crystal  system  functional  remark  film energy relative to the polar orthorhombic phase (Pca2_1) film [meV per formula unit]
tetragonal (P42/nmc) ZrO2 with uncompensated vacancies on 1.56% of the O sites  clamped to the polar phase's (111) plane at +2% biaxial strain, in its own lowest orientation, Zr32O63 cell  LDA  the same calculation in r2SCAN+rVV10 missed its lab check  8.9
vacancy-compensated Ga-doped Hf0.5Zr0.5O2 in the antipolar Pbca structure, 12.5% Ga on cation sites, 3.12% V_O on O sites  Hf14Zr14Ga4O62 SQS supercell, one configuration, matched to the polar phase's (111) plane at 0% biaxial strain, own lowest-energy orientation  HSE06 on r2SCAN+rVV10 geometries  not checked against measurements  33.6